Simulation summary

orthorhombic MgZnO2 (space group Pmmm, #47), copper incorporated on the magnesium sublattice (site 1 of 2), 1 in 12; PBEsol; net μ_spin per cell: 0.999 μB; maximum spin magnetic moment on a single atom: 0.552 μB
monoclinic GeSi5N8 (space group Pm, #6), neutral nitrogen vacancy defect (site 5 of 8), 28-atom cell; PBE (remark: doubtful); net μ_spin per cell: 0.498 μB; maximum spin magnetic moment on a single atom: 0.090 μB
orthorhombic MnNiF4 (space group Cmmm, #65), neutral manganese vacancy defect, 24-atom cell; mBJ (remark: not the ground state); net μ_spin per cell: 21 μB; maximum spin magnetic moment on a single atom: 4.722 μB
trigonal In2GaN3 (space group P3m1, #156), magnesium incorporated on the indium sublattice (site 2 of 2), 25% Mg; PBEsol (remark: doubtful: the moment doesn't fit the electron count, so bands are partly filled on this k-mesh); net μ_spin per cell: 0.754 μB; maximum spin magnetic moment on a single atom: 0.496 μB
Li2TaNbO6 (space group R3), neutral Li vacancy (site 1 of 2), 40-atom cell; PBEsol; net μ_spin per cell: 1 μB; maximum spin magnetic moment on a single atom: 0.113 μB
high-temperature clinoenstatite (magnesium metasilicate), nitrogen incorporated on the oxygen sublattice (3-fold site), 8.33% N; LDA; net μ_spin per cell: 1 μB; maximum spin magnetic moment on a single atom: 0.818 μB
β-Si3N4 (space group P63/m), S substituting for N (site 1 of 2), 1 in 16; revTPSS (remark: doubtful); net μ_spin per cell: 0.367 μB; maximum spin magnetic moment on a single atom: 0.021 μB
hexagonal CrFeB4 (space group P-6m2, #187), neutral boron vacancy defect (site 1 of 2), 24-atom cell; PBE (remark: doubtful); net μ_spin per cell: 2.373 μB
monoclinic Ge3SiO8 (space group C2/m, #12), neutral silicon vacancy defect, 48-atom cell; r2SCAN+rVV10; net μ_spin per cell: 4 μB; maximum spin magnetic moment on a single atom: 0.642 μB
BiScAl2O6 (space group R3), neutral Li interstitial, 40-atom cell; PBEsol (remark: doubtful); net μ_spin per cell: 0.358 μB; maximum spin magnetic moment on a single atom: 0.023 μB
orthorhombic MgZn2O3 (space group Pmm2, #25), silver incorporated on the zinc sublattice (site 3 of 3), 6.25% Ag; PBE+D4; net μ_spin per cell: 1 μB; maximum spin magnetic moment on a single atom: 0.272 μB
chalcopyrite CuGaS2 (space group I-42d), neutral H interstitial, 32-atom cell; vdW-DF-C09 (remark: doubtful: the moment doesn't fit the electron count, so bands are partly filled on this k-mesh); net μ_spin per cell: 0.778 μB; maximum spin magnetic moment on a single atom: 0.184 μB